rhombohedral In5N3P2 [R3m] by hybrid DFT (HSE06) (remark: doubtful: it includes the strain energy of another functional's geometry) => enthalpy of formation 0.10 eV/atom